Calculations on InN [P63/mmc] with revPBE (remark: doubtful: it includes the strain energy of another functional's geometry) yield an E − EWZ of 392.2 meV atom⁻¹. Calculations on GaN [P-6m2] with DFT (LDA) (remark: doubtful: it includes the strain energy of another functional's geometry) yield an E − EWZ of 950.5 meV atom⁻¹.